First-principles data

Formula & Space group & System & Theory & Remark & Result \\
\hline
amorphous In-Ga-Zn oxide (In:Ga:Zn = 10:1:1) & - & O atom (bonded to 4 In; 2.87 Å from the defect) at an O vacancy holding one H (charge -1; as H on metal; the missing O was bonded to 3 In; nearest metals In at 2.1 Å, In at 2.2 Å, In at 2.3 Å, In at 2.6 Å and In at 3.6 Å) & r2SCAN meta-GGA & not checked against measurements; a learned potential made the glass; it may ionize in a larger cell; metals trap two of the electrons, and in HSE06 such forms are almost never as stable as charge +1; without the cell's charged background, about 0.2 eV higher per unit of positive charge; with the core hole its sign may differ & O 1s binding energy shift without final-state effects, relative to the O average in the defect-free film 0.21 eV; ΔEB(O 1s, initial state) with respect to the same site in the defect-free cell 0.15 eV \\
amorphous HfO2 with 6.7 OH per nm² & - & reaction O-[C3H9Si]* + Hf(NMe2)4 → O-Hf(NMe2)3* + [C3H9Si]NMe2 (Hf(NMe2)4 = tetrakis(dimethylamido)hafnium) at a full inhibitor layer of hexamethyldisilazane (bound by SiMe3(NHSiMe3) + H* → SiC3H9* + SiC3H11N; 2.5 per nm²), 1.19 nm² cell & r2SCAN+rVV10 & an unconfirmed saddle; one patch of a glass that a learned potential made; other bonds change too & d(Si–N) of the reacting pair at the TS 2.38 angstrom; d(Hf–O) of the reacting pair at the TS 2.24 angstrom; d(Si–O) of the reacting pair at the TS 1.79 angstrom; d(Hf–N) of the reacting pair at the TS 2.10 angstrom \\
the gas-phase dissociation NbMe → Nb + CH3 & - & - & B2GP-PLYP-D3(BJ)//ωB97X-D3(BJ) & not checked against measurements & bond dissociation energy (BDE) at 0 K 2.55 eV \\
amorphous InGaZnO₄ cooled from the melt at 270 K/ps & - & Ga atom (neighbours O at 1.79, 1.89, 1.94, 2.06 and 2.11 Å; nearest metal Ga at 2.97 Å; 2.51 Å from the defect) at interstitial H (charge +1; as a hydroxyl; nearest metals Ga at 2.5 Å, Ga at 2.6 Å, Ga at 2.7 Å, In at 2.8 Å and Zn at 2.8 Å) & r2SCAN meta-GGA & not checked against measurements; a learned potential made the glass; without the cell's charged background, about 0.2 eV higher per unit of positive charge; with the core hole its sign may differ & Ga 1s binding energy shift without final-state effects, relative to the Ga average in the defect-free film 0.29 eV; ΔEB(Ga 1s, initial state) with respect to the same site in the defect-free cell 0.38 eV \\
silanol-terminated SiO₂(101) in the α-cristobalite structure, αOH = 4.9 OH/nm² (single silanols only) & - & reaction O-H* + SiMe3(NC4H8) → O-SiMe2(NC4H8)* + CH4 (first ligand exchange), 1.63 nm² supercell & rev-vdW-DF2//r2SCAN+rVV10 & r2SCAN+rVV10 missed its lab check on barriers & activation energy with respect to the adsorbed reactant 1.81 eV; relative energy of the transition state (zero = separated reactants) 0.82 eV; ΔE‡_rev (adsorbed products) 2.69 eV \\
aqueous reaction H11N5Si3 (SMILES N[Si]1(N)N[SiH2]N[SiH2]N1) + H2O → Si(OH)(NH2)2(NHSiH2NHSiH2NH2) & - & 1 M undissociated species in pure water, implicit solvent only & LC-ωPBE-D3(BJ)/SMD//B3LYP-D4 & checked against only a few measurements & Gibbs free energy of reaction at 25 °C -26.7 kJ/mol \\
HfZrO₄ (HZO) & Pc, monoclinic & nitrogen in an interstitial position (Nᵢ), polar orthorhombic phase, Hf and Zr in alternate (001) planes, charge -1, at a 3-fold site of O, C1 symmetry, local vibrational mode: the only one, mainly a stretch of O-N & r2SCAN meta-GGA & - & fraction of the mode's kinetic energy localized on the defect's N atom 0.49; modal KE fraction (O neighbour, 1.47 Å from defect N) 0.47 \\
δ-ZnCl2(100) & - & reaction Zn* + 2 Cl* + CH3CN(g) → Zn vacancy + ZnCl2(CH3CN)(g) at a top Zn atom (originally bonded to 4 Cl), 1.82 nm² cell & r2SCAN+rVV10 & not checked against measurements & overall reaction energy per atom removed 1.90 eV \\